Formula & Space group & Functional & Result & experiment \\
\hline
AgSbTe & C2/m & r²SCAN+rVV10 & shear modulus 17 GPa; Young's modulus 43 GPa & - \\
monoclinic LiMn$_{3}$O$_{6}$ & C2/m & r²SCAN & shear modulus 47 GPa; Young's modulus 116 GPa & - \\
hexagonal Ba$_{4}$Nb$_{2}$O$_{9}$ & P6$_{3}$/m & HSE06 & calculated least direct gap 5.22 eV; calculated band gap with spin-orbit coupling 5.22 eV; density 5.52 g/cm³; energy above competing phases -23 meV/atom & - \\
Ti$_{3}$GaC$_{2}$ MAX phase & - & r²SCAN & resistivity at 300 K of a square wire 8 nm wide in r2SCAN, with any correction for spin-orbit coupling 25.4 μΩ cm; Drude lifetime of the electrons at 300 K in r2SCAN, with any correction for spin-orbit coupling 20.0 fs; phonon-limited resistivity at 77 K by Ziman's formula in r2SCAN, with any correction for spin-orbit coupling 2.39 μΩ cm; plasma energy in r2SCAN, with any correction for spin-orbit coupling 3.58 eV; rise of the phonon-limited resistivity with temperature at 300 K in r2SCAN, with any correction for spin-orbit coupling 0.414 % per K; ratio of the highest to the lowest resistivity by direction 5.18 & - \\
orthorhombic RuSi$_{2}$(2 1 1) surface & Cmce & PBEsol & surface energy 2.00 J/m² & - \\
tetragonal Ta$_{3}$B$_{2}$ & P4/mbm & r²SCAN+rVV10 & density 15.01 g/cm³; energy above competing phases -35 meV/atom; cohesive energy 8.28 eV/atom; states at Fermi level 0.24 per eV per atom & density = 14.92 g/cm³ (tetragonal, theoretical density) \\
orthorhombic Pb$_{3}$GeS$_{4}$(0 1 0) surface & Pmn2$_{1}$ & r²SCAN+rVV10 & ionization potential 4.64 eV & - \\
monoclinic Tl$_{2}$Ti$_{2}$O$_{7}$ & C2/m & r²SCAN & highest vibration at Γ, without the longitudinal shift 849 cm⁻¹; strongest Raman line between 120 and 400 cm⁻¹ 248 cm⁻¹; scattering efficiency of the strongest Raman line between 120 and 400 cm⁻¹ 679.5 10⁻⁹ per cm and steradian; share of the strongest Raman line between 120 and 400 cm⁻¹ in the spectrum's area 34 %; scattering efficiency of all the Raman lines between 120 and 400 cm⁻¹, longitudinal ones aside 1326.4 10⁻⁹ per cm and steradian & - \\